Calculated properties

fluorinated monoclinic HfO2(-111) surface at a F coverage of 18.3 nm⁻², reaction Hf(Me2amd)3* + F* → Hf vacancy + HfF(Me2amd)3(g) (Me2amd = N,N'-dimethylacetamidinate) at a top Hf atom (originally bonded to 6 F; already out on the surface, 6.3 Å from its lattice site), reconstructed surface, 1.31 nm² cell / rev-vdW-DF2//r2SCAN+rVV10 (remark: not checked against measurements; the surface has many rebuilt forms, and lower ones may exist; the surface is metastable, as it has a lower form) / etch product desorption energy 3.19 eV
(001) surface of SnF4, reaction Sn(en)* + 4 F* → Sn vacancy + SnF4(en)(g) (en = ethylenediamine) at a top Sn atom (originally bonded to 6 F), 1.65 nm^2 surface supercell / RPBE//r2SCAN+rVV10 (remark: not checked against measurements) / etch product desorption energy 1.61 eV